{"formula": "CaCo2SiSn", "sg": "I4mm, no. 107", "xc": "HSE06 hybrid DFT", "computed band gap [eV]": 0.00}